DFT results

r2SCAN+U predicts that V4O9(OH) (Aem2) has a crystallographic density D_x of 3.28 g/cm^3 and an energy relative to the most stable decomposition products of 38 meV atom⁻¹.

r2SCAN predicts that orthorhombic Li4SmMg3 intermetallic (#63) has a volume per atom of 23 Å³ per atom.

r2SCAN gives BaMnF4 (Cmc21) a maximum local moment m_max of 4.17 Bohr magnetons, a net magnetization of 0.00 T and an energy advantage of parallel spin alignment over the best alternative arrangement of -25 meV per magnetic atom. Experimentally, it has an ordered moment of 4.8 μB (for Mn, neutron diffraction).

r2SCAN+rVV10 gives rhombohedral bismuth indium telluride BiInTe3 (#160) a ΔH_f of -0.3 eV/atom.

r2SCAN gives cubic CrCu6O8Br (#225) a ΔH_f of -1.0 eV/atom.

r2SCAN gives hexagonal Yb2Sn intermetallic (#194) a net magnetization of 0.0 μB/atom.

r2SCAN gives TlPoF5 (P1) a volume per atom of 18 Å³ per atom.

diffusion Monte Carlo on cohesion (with LDA's fixed nodes) predicts that T2-MgAl2C2 (P-3m1) has a cohesive energy E_coh from diffusion quantum Monte Carlo of 4.95 eV/atom.

r2SCAN+rVV10 predicts that CdIn2Se4 (I-42m) has a ΔH_f of -0.7 eV/atom.

r2SCAN predicts that monoclinic lithium calcium vanadium nitride Li4Ca3V2N6 (#12) has a ΔH_f of -1.1 eV/atom.

r2SCAN predicts that tetragonal titanium osmium iridium boride Ti2OsIr5B (#129) has a ΔH_f of -0.7 eV/atom.

PBE predicts that orthorhombic Ta3GdO2N4 (#38) has a crystallographic density D_x of 9.39 g/cm^3, an energy relative to the most stable decomposition products of 348 meV atom⁻¹, an E_coh of 7.01 eV/atom and an electronic DOS g(E_F) of 0.34 per eV per atom.

r2SCAN gives orthorhombic Ca3Cu3ZnAl intermetallic (#36) a volume per atom of 21 Å³ per atom.

r2SCAN predicts that B2 MgLi has a ΔH_f of -0.1 eV/atom.

PBEsol gives tetragonal barium lanthanum copper oxide Ba3La2Cu4O10 (#107) a ΔH_f of -2.1 eV/atom.

an optimally tuned hybrid predicts that orthorhombic Li3PO2F4 (#40) has a calculated band gap of 11.5 eV.